Formula	Symmetry	Method	Absorption of a small sphere in water (400 to 700 nm) [μm²/μm³]	Absorption of a small sphere in water (700 to 1350 nm) [μm²/μm³]
Ti3NbC	C2/m	r2SCAN	14	4.7
CsCl-type LaAg	-	r2SCAN	27	7.7
Zn4InAs3	R-3m	r2SCAN	6.4	1.9
Sc6As5S	C2/m	r2SCAN	12	4.8
MgRhAs	P4/nmm	r2SCAN	18	9.0
SrPt4Ge12	Im-3	r2SCAN	15	5.3
LuOsB2	Pnma	r2SCAN	12	4.4
Y6AsSe5	C2/m	r2SCAN	39	8.8
Hf3VFe4	P4/mmm	r2SCAN	12	5.5
Y5In2Si	Pbam	r2SCAN	20	5.6
Sr2Cu4GaSn3	P-4m2	r2SCAN	27	5.3
SrMg2Ag4Zn	R-3m	r2SCAN	19	2.6
ScRh2Ge	Cmcm	r2SCAN	14	6.2
CaAg7Zn5	Imm2	r2SCAN	17	2.3
La3NiIr2Zn3	P-62m	r2SCAN	14	4.9
Nb2Rh9Pd	P4/mmm	r2SCAN	7.6	2.8
Y2PtCu3Al4	P-4m2	r2SCAN	27	4.4
CaAg6Ga4	P-6m2	r2SCAN	20	2.7
Ti3Ru4Al	R-3m	r2SCAN	6.4	2.3
SrCaZn	P4/mmm	r2SCAN	53	6.7
MgNi4Sn	F-43m	r2SCAN	21	4.2
LaYRu2Zn	Imm2	r2SCAN	13	5.0
TiCu4Sn	F-43m	r2SCAN	12	2.0
LaRu2Ge2	I4/mmm	r2SCAN	15	7.1
cubic terbium dihydride	-	r2SCAN	9.2	31
La4BiAsSe2	P2/m	r2SCAN+rVV10	10	16
Ba2ZnSi	P21/m	r2SCAN	18	6.0
Fe2NiPt	Pmmm	r2SCAN	12	5.4
Sr2PdCu2	C2/m	r2SCAN	27	8.5
BaCu	P63/mmc	r2SCAN+rVV10	36	7.4
Zr3Sn	Pmmn	r2SCAN	14	5.1
In4SnTe3	I4/mcm	r2SCAN+rVV10	8.5	1.9